Computed values

clean GaN(10-10), surface Ga atom (bonded to 3 N, and to S of the adsorbate; 0.1 Å above the adsorbate-free surface's top heavy atom) beside reacted H2S (split into SH (on Ga) and H (on N)), 1.01 nm⁻² coverage by r2SCAN on r2SCAN+rVV10 geometries (remark: other products may be lower) -> Bader charge of Ga (ground state) 1.54 e, Bader charge of Ga (with the core hole, counting its charge) 1.82 e
zincblende GaAs [F-43m, no. 216], Ga_i, charge +1, atom: Ga with 4 Ga at 2.64 Å and 6 As at 2.88 Å, part of the defect by DFT (r2SCAN) -> Bader charge of Ga (ground state) 0.32 e, change in the Bader charge of Ga (from the perfect crystal) -0.35 e
amorphous InGaZnO4 with 6.9 OH per nm², surface Ga atom (bonded to 3 O, and to N of the adsorbate; 1.0 Å below the adsorbate-free surface's top heavy atom) beside reacted Ta(NMe2)5 (turned into C10H31N5Ta (with H from the slab, on Ga and O)), coverage 0.86 per nm² by r2SCAN on r2SCAN+rVV10 geometries (remark: one small patch, and a learned potential made the glass; the surface is metastable, as it has a lower form; other products may be lower) -> Bader charge of Ga (ground state) 1.83 e, Bader charge of Ga (with the core hole, counting its charge) 2.19 e
bare (010)-oriented β-Ga2O3 surface, surface Ga atom (bonded to 3 O, and to O of the adsorbate; 0.1 Å below the adsorbate-free surface's top heavy atom; Ga-O 1.76 to 1.87 Å, Ga-adsorbate O 1.92 Å) beside reacted acetic acid (split into C2H3O2 (on Ga) and H (on O)), 0.73 nm⁻² coverage by r2SCAN on r2SCAN+rVV10 geometries (remark: the surface is metastable, as it has a lower form; other products may be lower) -> Bader charge of Ga (ground state) 1.90 e, Bader charge of Ga (with the core hole, counting its charge) 2.31 e